First-principles data

| Formula | Symmetry | Functional | Mean interband ε2 from 800 to 2500 nm |
|---|---|---|---|
| Co3Pt | #12 | r2SCAN | 50 |
| La3Ir2Cu2Ge4 | #71 | r2SCAN | 21 |
| Ti4Ru5Ge | #123 | r2SCAN | 20 |
| Ta6Mo5Sb | Immm | r2SCAN | 46 |
| Pt2RhAl | #69 | r2SCAN | 57 |
| Sc8As3Te4S | #166 | r2SCAN | 7.8 |
| Y2Mn2C3 | C2/m | r2SCAN | 25 |
| La4IrPS2 | #10 | r2SCAN+rVV10 | 8.7 |
| La2MgInN | #123 | r2SCAN | 23 |
| NiCuAl | #194 | r2SCAN | 11 |
| Hf2CP | #194 | r2SCAN | 7.3 |
| ThRu3Si2 | #191 | r2SCAN | 32 |
| Li3CdSi | #63 | r2SCAN | 12 |
| Y2NbRu5B2 | #127 | r2SCAN | 34 |
| CaAg4Al8 | #139 | r2SCAN | 51 |
| NbPt6Cu5 | #65 | r2SCAN | 45 |
| Pd5AuIn2 | Pbam | r2SCAN | 29 |
| BaAu12 | #139 | r2SCAN | 45 |
| Zr4GaSn | #124 | r2SCAN | 29 |
| V4AlC2As | #187 | r2SCAN | 37 |
| Ta2Rh2Pt | #12 | r2SCAN | 52 |
| Ag3S2 | #43 | r2SCAN | 8.2 |
| TaIr2 | #12 | r2SCAN | 36 |
| CaZrP2 | R-3m | r2SCAN | 10 |